Calculated properties

rev-vdW-DF2 predicts that Pt(CH3)(cod) adsorbed on Si-terminated PtSi(011) (axes b < a < c) (cod: 1,5-cyclooctadiene) has a closest Pt(ads)–Si(surf) contact of 2.33 Å, a minimum Pt-Pt bond length between adsorbate and surface of 2.88 Å, a closest C(ads)–Si(surf) contact of 1.93 Å, a longest platinum-carbon bond length in the adsorbate of 2.31 Å and a max. C-C bond length (adsorbate) of 1.55 Å.